First-principles data

Crystal  System  Theory  Newly formed P-Si bond length in the product [Å]
silicon (100) surface, 2×1 dimer reconstruction, with one chlorine atom on each dimer atom  reaction Cl* + PH3 → PH2* + HCl, 1.18 nm² of surface per supercell  r2SCAN+rVV10  2.26